First-principles data

We ran r²SCAN on Ta4NiCo [I422] (+0.5% uniaxial strain along [001]) and found that its lowest optical phonon frequency at Γ (imaginary shown as negative) is 65.87 cm^-1. We ran rVV10 on mercuric iodide [Cmc2₁, orthorhombic] (under 1 GPa pressure) and found that its lowest optical phonon frequency at Γ (imaginary shown as negative) is 13.76 cm^-1.